Computed values

formula	space group	system	method	workfunction [eV]
SrCaPtAl	R3m	(11-20) surface, 6.5 Å film	TM	3.01
TiNbMnRu	-	(110) film, about 9 Å thick, with Co for the outermost Mn	HSE	4.62
RhPt4	R-3m	(10-11) surface, 9.5 Å film	r2SCAN+SOC	5.49
NaMnSi2O6	C2/c	(001) surface, 10.4 Å film	GGA-PBEsol	6.17